| formula | symmetry | theory | result |
|---|---|---|---|
| SrAgSn | P-6m2 | DFT-r2SCAN | N(E_F) including spin-orbit coupling 0.27 per eV per atom |
| Mg8IrPt2 | C2/m | DFT-r2SCAN | N(E_F) including spin-orbit coupling 0.35 per eV per atom; cohesive energy with SOC 3.27 eV/atom |
| CoAu8 | I4/mmm | DFT-r2SCAN | N(E_F) including spin-orbit coupling 0.31 per eV per atom |
| NbV2W3Mo6 | Cmmm | DFT-r2SCAN | N(E_F) including spin-orbit coupling 0.42 per eV per atom |
| Ta5V5Ga6 | Pm | DFT-r2SCAN | N(E_F) including spin-orbit coupling 0.70 per eV per atom |
| RhPd2Pt | P4/mmm | DFT-r2SCAN | N(E_F) including spin-orbit coupling 1.18 per eV per atom |
| BaYAuSi3 | Fmmm | DFT-r2SCAN | N(E_F) including spin-orbit coupling 0.40 per eV per atom |
| Hf6Rh7Al16 | Fm-3m | DFT-r2SCAN | N(E_F) including spin-orbit coupling 0.53 per eV per atom; cohesive energy with SOC 5.36 eV/atom |
| Hf6CrGa2 | P-62m | DFT-r2SCAN | N(E_F) including spin-orbit coupling 0.66 per eV per atom |
| Y3PTe2 | P-3m1 | r2SCAN+rVV10 | N(E_F) including spin-orbit coupling 0.40 per eV per atom |
| Nb5W4Rh | P4/mmm | DFT-r2SCAN | N(E_F) including spin-orbit coupling 0.52 per eV per atom; cohesive energy with SOC 6.84 eV/atom |
| Ag6Au2Ga | C2/m | DFT-r2SCAN | N(E_F) including spin-orbit coupling 0.27 per eV per atom |